We ran rev-vdW-DF2//r²SCAN+rVV10 on the removal of one surface atom as ZrBr(g) on Br-covered ZrN(100) at a coverage of 9.5 Br atoms/nm², starting from the clean surface (surface area of 0.84 nm² per cell) (remark: not checked against measurements; an upper bound) and found that its minimum removal energy over the sites sampled, any ligands coming from the surface is 7.85 eV. We ran transition-state theory on HSE06//r²SCAN+rVV10 with r²SCAN+rVV10's prefactor on an isolated Al atom on a WSe₂ monolayer under 1.5% in-plane biaxial tensile strain (remark: the same calculation in r2SCAN+rVV10 missed its lab check on barriers; the program warned about an electronic state; may depend on the cell and k-mesh) and found that its rate constant k_hop(25 °C) per path, easiest direction is 1.8e+09 s⁻¹, its rate constant k_hop(100 °C) per path, easiest direction is 1.1e+10 s⁻¹, its rate constant k_hop(250 °C) per path, easiest direction is 7.9e+10 s⁻¹ and its rate constant k_hop(400 °C) per path, easiest direction is 2.4e+11 s⁻¹. We ran r²SCAN+rVV10 on r²SCAN geometries on interstitial Ca in amorphous SiOCN containing 11% H (εF = Eg/2, referenced to the VBM) (remark: not checked against measurements; the glass is a bond-switching model; no lower charge was tried) and found that its most stable charge state is 0.00 e. We ran r²SCAN on HSE06 geometries on a carbon dopant on an oxygen site neighboring a carbon dopant on an oxygen site in α-Al₂O₃ (charge +1, spin 1/2, about C1 symmetry, nucleus: Al with 5 O at 1.83 to 2.06 Å and 1 C at 2.09 Å, 2.09 Å from the atom with the most spin) (remark: the isotropic part lacks core polarization) and found that its ²⁷Al isotropic hyperfine coupling constant is 136 MHz and its ²⁷Al anisotropic hyperfine constant b (A∥ = a + 2b) is 10.8 MHz. When a V atom (in Cl2HOV; bonded to O and 2 Cl, and to 2 O of the surface) of the adsorbed product of the step O-VCl3* + H2O + H2O → O-VCl2(OH)* + HCl + H2O (earlier: VCl4 binds at O-H and loses Cl as HCl) on α-cristobalite SiO₂(101) with 4.9 Q³ silanols/nm² (surface coverage 0.61 nm⁻²) is calculated with r²SCAN ΔSCF on r²SCAN+rVV10 geometries (remark: its lab check passed, but had no case like this; its calibration, in a metal, may not carry over; the product may have lower forms; less sure, as electrons probably drifted into a level that the hole pulls down; about the mean of a spin-split line; less sure for a transition metal in a compound), the BE(V 2p3/2) relative to E_vac of the surface prior to adsorption (single-line experimental calibration) is 522.77 eV. When an O atom (bonded to 3 Ga; 3.01 Å from the defect) at an O vacancy (charge 0; the missing O was bonded to 2 Ga and 1 Zn; nearest metals Zn at 1.6 Å, Ga at 1.7 Å, Ga at 1.7 Å, Ga at 3.2 Å and Ga at 3.7 Å) in amorphous Ga-Zn oxide (Ga:Zn = 5:1) is calculated with LAK on r²SCAN geometries (remark: such values missed their lab check; a learned potential made the glass), the ¹⁷O QCC (C_Q) is 6.08 MHz. We ran r²SCAN+rVV10 on the etch step *ZnF + HF(g) → *ZnF-F + H (on 1 S) (HF splitting its H-F bond; once the site has reacted with 1 HF) on zinc blende ZnS(110), unpassivated (surface area of 1.22 nm² per cell) (remark: not checked against measurements) and found that its adsorption energy before reaction (negative if bound) is -1.31 eV and its reaction energy referenced to the separated reactants is -0.41 eV. We ran RPBE-D3(0) on r²SCAN+rVV10 geometries on one NH₃ molecule on a free-standing h-BN monolayer with a pore of four hexagons fused like pyrene (16 atoms removed), each of the 10 pore-edge atoms saturated by one H (side-asymmetric relaxed defect, upper side defined by convention) (remark: r2SCAN+rVV10 missed its lab check on the few such cases measured) and found that its adsorption energy (in its physisorption well on the way out below, negative if bound) is -0.340 eV and its adsorption energy (in its physisorption well on the upper side on the way in, negative if bound) is -0.370 eV. We ran CCSD(T)//ωB97X-D3(BJ) on gas-phase ligand exchange between RuOF₄ and SiH₂Cl₂ to form RuH(O)F₃ and SiHCl₂F (remark: not checked against measurements; a species has a lower, rearranged form) and found that its enthalpy change from reactants to products at 298 K is -188.5 kJ mol⁻¹. We ran r²SCAN+rVV10 with PBEsol's Born charges and ε∞ on the layered Ruddlesden-Popper perovskite Ba₄Ti₃O₁₀ ((001) film at 0% biaxial strain, space group Fmm2, the ideal Ruddlesden-Popper cell's axes a ≤ b, single domain at 0 K and fixed strain) (remark: this method missed its lab check; the cell is polar, so this may be a frozen ferroelectric's response) and found that its smallest principal static dielectric constant εs,min is 37.6, its middle eigenvalue of the static dielectric tensor is 38.0 and its largest principal static dielectric constant is 61.6. We ran rev-vdW-DF2 on the band of the rock of CH3 bonded to three Ru (the lower in wavenumber of 2 such; one mode per cell) at the reacting site after the step AlMe3 → AlMe2* + Me* on ruthenium(0001) carrying a quarter monolayer of oxygen in hcp hollows, (2×2) (in-plane cell area of 1.0 nm²) (remark: not checked against measurements; the product may have lower forms) and found that its infrared band strength per cell for out-of-plane polarisation is 0.0 km/mol. When a scandium dopant on a hafnium site neighboring a carbon dopant on an oxygen site in hafnium zirconium oxide (HfZrO₄) (No. 7) (polar orthorhombic phase, Hf and Zr in alternate (001) planes, charge 0, spin 1/2, on the O site with 2 Hf and 1 Zr at a mean 2.11 Å, about C1 symmetry, nucleus: O with 2 Zr at 2.12 to 2.25 Å, 1 Sc at 2.14 Å and 1 Hf at 2.21 Å, 2.75 Å from the atom with the most spin) is calculated with HSE06 (remark: this charge is never the stable one), the ¹⁷O HFC principal value Aii (lowest in magnitude) is -9.65 MHz, the ¹⁷O principal hyperfine coupling constant (middle by magnitude) is -9.86 MHz, the ¹⁷O A-tensor eigenvalue of largest magnitude is -24.2 MHz and the core contribution to the ¹⁷O Fermi contact term is 3.57 MHz. We ran r²SCAN+rVV10 with HSE06 band edges on an interstitial magnesium atom in Ge₄SeS₃ (No. 2) (ordered alloy, under the most favorable growth conditions for the defect, Δμ_Mg = -2.93 eV relative to the elemental phase) (remark: a lower state may be missing; the guest may have taken a host atom's site; not checked against measurements) and found that its defect formation energy ΔHD,q (q = 0, EF = EV) is 2.85 eV and its defect formation energy E^f for a mid-gap Fermi level is 2.85 eV. We ran r²SCAN on S_Co at the Si-terminated CoSi₂(111)/Ta-terminated WC-type TaN(0001) coincidence interface (area per solute 0.86 nm², supercell with 7:12 surface cells, rotation angle 10.9°, in-plane strains in TaN of -2.2% and -2.2%) (remark: not checked against measurements; an idealized interface, with no sites tried inside the TaN) and found that its E_seg,min (from a substitutional site in bulk CoSi₂, negative if bound) is 0.02 eV. We ran B3LYP-D4/C-PCM on the intermediate in the aqueous oxidation of the Si-C bond of Si(OH)2F-CH3 (a cluster model of a low-k organosilicate) by peracetic acid (3 further explicit waters, etchant at 1 mol/L, multistep oxidation; at this point: adduct) and found that its interatomic distance r(Si-C) for the bond to the departing group is 1.869 Å. When the Mo_Al substitutional defect near the interface of amorphous Al₂O₃ on 1L MoS₂ (z = 2.0 Å into a-Al₂O₃ (z = 0 at interface 1), bonding neighbors: 4 O) is calculated with r²SCAN+rVV10 (remark: one site in one model; the glass itself may hold the carrier; includes a wider rearrangement of the stack; the defect moves or rebonds away from this site; not converged with the cell's size; an unsure charge correction; the same calculation in HSE06 missed its lab check), the CTL (+3/+2) referenced to the VBM of single-layer MoS₂ is 0.22 eV. We ran B2GP-PLYP-D3(BJ)//ωB97X-D3(BJ) on the gas-phase dissociative electron attachment e⁻ + LaCp2H → LaCpH + Cp⁻ (remark: not checked against measurements) and found that its reaction threshold energy from thermochemistry at 0 K is 2.72 eV. We ran HSE06 on N on O's site next to Y on Ge's site in alpha-quartz GeO2 (P3121) (charge +1, spin 1/2, about C1 symmetry, nucleus: O with 2 Ge at 1.75 Å, 2.81 Å from the atom with the most spin) (remark: a lower, rearranged state exists) and found that its ¹⁷O HFC principal value Aii (lowest in magnitude) is 0.11 MHz, its ¹⁷O principal hyperfine coupling constant (middle by magnitude) is 0.31 MHz, its ¹⁷O A-tensor eigenvalue of largest magnitude is -7.59 MHz and its core contribution to the ¹⁷O Fermi contact term is 1.86 MHz. When a nitrogen dopant on an oxygen site neighboring a calcium dopant on a hafnium site in monoclinic HfO₂ (No. 14) (charge +2, spin 1/2, on the O site with 3 Hf at a mean 2.08 Å, about C1 symmetry, nucleus: O with 3 Hf at 2.13 to 2.20 Å and 1 Ca at 2.32 Å, 2.68 Å from the atom with the most spin) is calculated with r²SCAN on HSE06 geometries, the ¹⁷O CQ is 1.16 MHz and the atomic spin population (Voronoi partitioning) is 0.021 electrons. We ran r²SCAN+rVV10 on P_Si substitution at the coincidence-site-lattice interface between tetragonal MoSi₂(110) and a graphene bilayer (solute coverage of one atom per 0.71 nm², surface unit cells matched 4:13, relative rotation 13.9°, 2.1% and 1.8% strain on graphene) (remark: not checked against measurements; an idealized interface, with no sites tried inside the graphene) and found that its E_seg,min (from a substitutional site in bulk MoSi₂, negative if bound) is -0.37 eV. We ran LDA on wurtzite MgO with 4 Zn for Mg in 16 formula units (one quasi-random cell, stress-free) (remark: not checked against measurements; the wurtzite cell's phonons weren't tested) and found that its polymorph energy relative to rock salt is 105.3 meV per formula unit. We ran PBEsol on r²SCAN geometries on an yttrium dopant on a titanium site in titanium silicide (TiSi) (No. 62) (remark: not checked against measurements) and found that its dissolution energy of Y with elemental bulk Y and Ti as reference states is 1.11 eV. We ran r²SCAN+rVV10 on perovskite-phase CaTiO₃ with 2 gadolinium substituted for calcium and 1 calcium vacancy for every 8 formula units (lowest-energy ordering sampled, stress-free Pm structure, pseudocubic axes labeled so that a ≤ b ≤ c) (remark: not checked against measurements; the perovskite cell's tilts and polarity may come from its cation order; includes local shifts around the defects) and found that its polar displacement parallel to a averaged over titanium sites is 0.000 Å, its mean Ti polar displacement ⟨ub⟩ is 0.034 Å and its average c-axis polar displacement of titanium atoms is 0.088 Å. We ran DD-PBE0 on HSE06 geometries on Li on Ga's site next to N on O's site in β-Ga2O3 (C2/m) (charge +2, spin 1/2, on the Ga site with 4 O at a mean 1.84 Å and the O site with 3 Ga at a mean 1.87 Å, about C1 symmetry, nucleus: O with 1 N at 1.33 Å and 2 Ga at 2.17 to 2.22 Å, 1.33 Å from the atom with the most spin) and found that its isotropic ¹⁷O hyperfine constant A_iso is -28.7 MHz, its ¹⁷O dipolar hyperfine coupling T (A∥ = a_iso + 2T) is -31.9 MHz, its ¹⁷O CQ is -13.0 MHz and its atomic spin population (Voronoi partitioning) is 0.172 electrons. When layered hexagonal (held flat) Zn0.67Mg0.33O with uncompensated vacancies on 4.17% of the O sites (stress-free, Zn₃₂Mg₁₆O₄₆ SQS supercell, one configuration) is calculated with r²SCAN+rVV10, the effective coordination of Zn atoms is 4.3, the mean bond distance of Zn to its bonded neighbours is 2.037 Å, the effective coordination of Mg atoms is 4.8, the mean bond distance of Mg to its bonded neighbours is 2.027 Å, the effective coordination of O atoms is 4.6 and the mean bond distance of O to its bonded neighbours is 2.032 Å. When an interstitial oxygen atom neighboring a phosphorus dopant on a germanium site in zincblende SiGe (an ordered alloy, charge +1, Cs symmetry, local vibrational mode: the 7th highest of 7, in a phonon gap) is calculated with r²SCAN, the fraction of the mode's kinetic energy localized on the defect's P atom is 0.17, the fractional contribution to the mode kinetic energy from a Si neighbour 2.29 Å away from the P of the defect is 0.08, the modal KE fraction (nearby Ge, maximum of 4 values) is 0.08, the fraction of the mode's kinetic energy on a nearby Ge atom (2nd largest contribution among 4 such atoms) is 0.07, the fraction of the mode's kinetic energy on a nearby Ge atom (3rd largest contribution among 4 such atoms) is 0.04 and the normalized kinetic energy distribution (KED) weight of the Ge atom contributing 4th most to the mode out of 4 nearby is 0.04. When an In atom (bonded to 6 O at 2.07 to 2.28 Å) in amorphous indium gallium zinc oxide with an atomic ratio of In:Ga:Zn = 1:1:2 (no defects, quench #7) is calculated with LAK on r²SCAN geometries (remark: such values missed their lab check, which had only other elements; a learned potential made the glass), the ¹¹⁵In NQCC (C_Q) is 169 MHz. We ran r²SCAN on HSE06 geometries on a silver dopant on a gallium site in gallium arsenide (GaAs) (charge -1, spin 1/2, about C1 symmetry, nucleus: As with 3 Ga at 2.40 to 2.44 Å and 1 Ag at 2.51 Å, 4.06 Å from the atom with the most spin) (remark: sensitive to the k-mesh; the isotropic part lacks core polarization; in a test radical the isotropic part was over 25% off the all-electron value) and found that its isotropic part of the ⁷⁵As hyperfine interaction is 53.7 MHz and its axial component T of the As-75 hyperfine tensor (A∥ = a_iso + 2T) is 32.2 MHz. When an O atom (bonded to 1 In, 1 Ga and 1 Zn at 1.88 to 2.03 Å) in amorphous indium gallium zinc oxide with an atomic ratio of In:Ga:Zn = 2:1:2 (no defects, quench #6) is calculated with LAK on r²SCAN geometries (remark: such values missed their lab check; a learned potential made the glass), the ¹⁷O QCC (C_Q) is 5.87 MHz. We ran DD-RSH-CAM on a platinum dopant on a zinc site in zinc selenide (ZnSe) and found that its shortest Pt–Se separation, defect charge -2 is 2.38 Å and its off-centre displacement of the Pt atom at charge -2 is 1.19 Å. We ran r²SCAN with half a core hole on an O atom (neighbours Ga at 2.04 Å (which has 5 O), In at 2.13 Å (5 O), Ga at 2.17 Å (5 O), In at 2.18 Å (5 O)) in amorphous indium gallium zinc oxide with an atomic ratio of In:Ga:Zn = 2:3:1 (quench 6, defect-free, rearranged to lower energy, 1 eV broadening, energies calibrated to expt. ZnO peak) (remark: not checked against measurements; a learned potential made the glass) and found that its O K-edge σ_abs at peak 1 of 2 is 1.09 Mb and its X-ray absorption cross-section σ at the 2nd of 2 O K-edge peaks is 0.86 Mb. We ran PBEsol on r²SCAN geometries on substitutional Ga on the Hf site in amorphous Hf₄₁Si₁₁N₄₈ (unweighted average over sites) (remark: not checked against measurements; a learned potential made the glass) and found that its E_f of the substitutional defect relative to bulk Ga and bulk Hf is 3.14 eV.